Ga_{Se}^0 in a sheet of GaSe (36-atom supercell) was studied in PBEsol, where its highest spin moment of any atom equals 0.121 Bohr magnetons.

Within PBE, Ga5InP3Sb3 (Cm, monoclinic) is found to have a ρ of 4.888 g/cm³, an average nearest-neighbour interatomic distance of 2.499 Å, a lattice constant a of 13.89 Å, a b lattice parameter of 4.198 Å, a unit-cell edge length c of 11.86 Å and a conventional unit-cell parameter β of 115.1 deg.

Within r²SCAN, AlCNbTi(11-20) surface (P63mc, hexagonal) (4.6 Å slab) (remark: doubtful: it includes the strain energy of another functional's geometry) is found to have a surface energy per unit area of 2.62 J/m².

Within r²SCAN, hcp Os (+1.5% biaxial strain in the (0001) plane) is found to have an electronic density of states near the Fermi level (within about 0.4 eV) of 0.558 states/eV per atom.

V_{N}^0 in MoN (P63/mmc, hexagonal) (biaxial ε_∥ = -0.8% on (0001), 32 atoms/cell) was studied in optB88-vdW, where its electronic density of states near the Fermi level (within about 0.4 eV) equals 0.416 states/eV per atom.

The (001) surface of ZrTi2N3 (Immm) (9.3 Å film) was studied in PBE, where its average nearest-neighbour interatomic distance equals 2.105 Å, its slab thickness d between the centres of the outermost atoms equals 7.727 Å and its closest atom–atom distance equals 2.034 Å.

C5NbTa4 (R-3m, rhombohedral) was studied in r²SCAN, where its electronic density of states near the Fermi level (within about 0.4 eV) equals 0.302 states/eV per atom.

A two-dimensional crystal of Cl2Mg was studied in PBEsol, where its mean in-plane stiffness (2D Young's modulus) equals 31.80 N/m.

HfN3Ti2 (Immm, orthorhombic) was studied in PBEsol, where its formation energy equals -1.94 eV per atom.

Within PBEsol, CGeSi6(010) surface (Cm, monoclinic) (9.1 Å slab) is found to have a surface energy per unit area of 1.24 J/m².

Within r²SCAN, B3NP2(100) surface (Imm2, orthorhombic) (7.5 Å slab) is found to have an average nearest-neighbour interatomic distance of 1.666 Å, a slab thickness d between the centres of the outermost atoms of 6.418 Å and a closest atom–atom distance of 1.448 Å.

The (010) surface of InGa2Al2As5 (Cm) (8.2 Å film) was studied in LAK, where its electron affinity χ equals 3.83 eV.